With r²SCAN+U+rVV10, we obtain for Ni2Mo3Cl14 [P-1] a shear modulus G of 7 GPa and an elastic modulus (E) of 18 GPa.
With DFT-r2SCAN, we obtain for monoclinic Rb3Y2(AsO4)3 [C2] a shear modulus G of 35 GPa and an elastic modulus (E) of 88 GPa.
With DFT-r2SCAN, we obtain for tetragonal Mn17Co10SnSi8 [I4/mmm] a shear modulus G of 98 GPa and an elastic modulus (E) of 243 GPa.
With DFT-r2SCAN, we obtain for tetragonal PtGaSi [P4/nmm] a shear modulus G of 20.5 GPa and an elastic modulus (E) of 58.7 GPa.
Calculations on rhombohedral Na6Cd2O2(O2)3 [R3m] with r²SCAN+rVV10 yield a shear modulus G of 20 GPa and an elastic modulus (E) of 54 GPa.
Calculations on tetragonal Ba3CdZnSc2As2O5 [I-4m2] with DFT-r2SCAN yield a shear modulus G of 47 GPa and an elastic modulus (E) of 119 GPa.
With r²SCAN+U, we obtain for orthorhombic MnGeO4 [Pmn2_1] a shear modulus G of 138 GPa and an elastic modulus (E) of 350 GPa.
With DFT-r2SCAN, we obtain for monoclinic CsCe(CN2)2 [C2/c] a shear modulus G of 9 GPa and an elastic modulus (E) of 25 GPa.